Calculated properties

Cr1 F5 (space group Pbcm, no. 57), Ta on the Cr site ($\mathrm{Ta_{Cr}}$), on 1 of 4 sublattice sites by r²SCAN -> net spin moment of the cell 3 μB, largest spin moment on one atom 0.881 μB